Computed values

We ran r²SCAN on the (100) surface of AcPdSi3 [I4mm] and found that its r2SCAN H2(g) dissociative chemisorption barrier is 0.50 eV, its dissociation barrier of adsorbed H2 (r2SCAN) is 0.62 eV, its E_TS(H2 dissociation, r²SCAN) is 0.50 eV, its adsorption energy of intact H2 (r²SCAN) is -0.12 eV and its r2SCAN dissociative adsorption energy of H2 (adjacent fragments) is -0.14 eV.
When the (001) surface of Os2AuAl3 [P4/mmm] is calculated with r²SCAN (remark: on the Al side of (001), nearest to Al), the r2SCAN H2(g) dissociative chemisorption barrier is 0.64 eV and the E_TS(H2 dissociation, r²SCAN) is 0.64 eV.